formula & space group & system & method & result \\
\hline
YTaNb2O6 & Amm2 & - & DFT (r2SCAN) & net magnetic moment 0.0 μB per atom \\
ordered AgTa$_{0.5}$Nb$_{0.5}$O$_3$ & R3 & - & r2SCAN+rVV10 & bulk modulus 174 GPa \\
Al1 Bi2 O6 Y1 & R3 & - & DFT (r2SCAN) & electronic permittivity by r2SCAN 5.28 \\
As2 Br2 Mg1 & R$\bar{3}$m & - & HSE06+D3 & net magnetic moment 0.0 μB per atom \\
2H-TaSe2 & P63/mmc & - & DFT (r2SCAN) & largest atomic moment 0.41 μB; magnetisation 0.00 T; lead of parallel spins over the best other order -25.8 meV per magnetic atom \\
Bi2 Co3 Cu1 Sn1 Zr3 & P3m1 & - & r2SCAN+rVV10 & volume 18 Å³ per atom \\
Hf4ZrAl3C7 & P3m1 & - & the Boltzmann equation for a metal (on r2SCAN's electron-phonon coupling, with PBEsol's spin-orbit correction) & mean free path of electrons at 300 K in r2SCAN, with any correction for spin-orbit coupling 14.3 nm; phonon-limited resistivity at 300 K in r2SCAN, with any correction for spin-orbit coupling 32.99 μΩ cm; resistivity at 300 K of a square wire 8 nm wide in r2SCAN, with any correction for spin-orbit coupling 48.1 μΩ cm; Drude lifetime of the electrons at 300 K in r2SCAN, with any correction for spin-orbit coupling 18.1 fs; ratio of the highest to the lowest resistivity by direction 24.27; phonon-limited resistivity at 300 K along the best direction 22.44 μΩ cm \\
NiAs-type magnesium telluride & - & temperature: 300 & DFT (r2SCAN) & lattice thermal conductivity along c at 300 K by the Boltzmann equation in r2SCAN 3.30 W/(m K) \\
Bi1 Hf1 O6 Ti1 Tl1 & R3m & - & DFT (r2SCAN) & bulk modulus 105 GPa \\
Al1 Ca1 Si1 & Pnma & - & DFT (r2SCAN) & net magnetic moment 0.0 μB per atom \\
Cr3 K1 S3 & Fmmm & - & DFT (r2SCAN) & formation energy -0.9 eV per atom \\
Co6 Ge1 Mn5 & Immm & - & DFT (r2SCAN) & density 8.46 g/cm³; energy above competing phases 45 meV/atom; cohesive energy 4.19 eV/atom; states at Fermi level 0.52 per eV per atom \\
ordered MnTe$_{0.5}$S$_{0.5}$ & Pmn2$_1$ & - & r2SCAN+rVV10 & shear modulus 13 GPa; Young's modulus 36 GPa \\
Ag1 Cu3 P8 & Pc & - & hybrid DFT (HSE06) & lattice thermal conductivity in its best direction at 300 K by the Boltzmann equation in HSE06 0.94 W/(m K) \\
(10$\bar{1}$) Cu1 Li1 O2 surface & C2/m & - & r2SCAN+U & ionization potential 6.5 eV \\
Ba3 O4 Pd1 & Immm & - & r2SCAN+rVV10 & formation energy -2.4 eV per atom \\
Ni2Pd3O8 & R-3m & - & r2SCAN+U & volume 12 Å³ per atom \\
N3 Re4 Ti1 & P6$_3$/mmc & - & DFT (r2SCAN) & bulk modulus 389 GPa \\
Lu1 N2 Y1 & R$\bar{3}$m & - & DFT (r2SCAN) & formation energy -2.0 eV per atom \\
Cd2 I2 Mg2 Te3 & I$\bar{4}$m2 & - & rev-vdW-DF2 & formation energy -0.7 eV per atom \\
Pd2B & Pnnm & (010) surface & DFT (r2SCAN) & work function 4.5 eV \\
Be1 Se3 Si1 & Cc & - & DFT (r2SCAN) & electronic permittivity by r2SCAN 6.56 \\
CdMnS2 & P3m1 & - & hybrid DFT (HSE06) & calculated least direct gap 2.73 eV \\
F2 Ni4 O8 P1 V1 & P2$_1$/c & - & DFT (r2SCAN) & shear modulus 46 GPa; Young's modulus 123 GPa \\
Au1 Cu1 Si1 Te4 Zn1 & I$\bar{4}$ & temperature: 300, bands: hse06, carriers: electrons, doping: 19 & strained cells' stresses (r2SCAN) & longitudinal modulus, as AMSET was given it 87 GPa \\
In1 S1 Sb1 & C2/m & - & perturbation theory (r2SCAN) & electronic permittivity, as AMSET was given it 8.2 \\
Cu1 Ga1 Ge2 P4 & I$\bar{4}$ & - & r2SCAN+rVV10 & volume 19 Å³ per atom \\
In3 P4 Tl1 & P$\bar{4}$3m & - & hybrid DFT (HSE06) & calculated band gap 0.9 eV \\
Be4 C4 Si1 Zn1 & P$\bar{4}$m2 & - & linear response in r2SCAN & electron-phonon coupling λ 0.75 \\
Y3InRh4O12 & Pm & gap: HSE06 & r2SCAN with the gap of HSE06, with independent particles & thickness for an optical density of 3 at 193 nm 93 nm; film's refractive index n at 193 nm 2.34; film's extinction coefficient k at 193 nm 1.12 \\
tetraarsenic trisulfide (As$_4$S$_3$) & P2$_1$3 & - & r2SCAN+rVV10 & formation energy -0.1 eV per atom \\
Ca1 Mg1 N2 & R$\bar{3}$m & - & DFT (r2SCAN) & net magnetic moment 0.0 μB per atom \\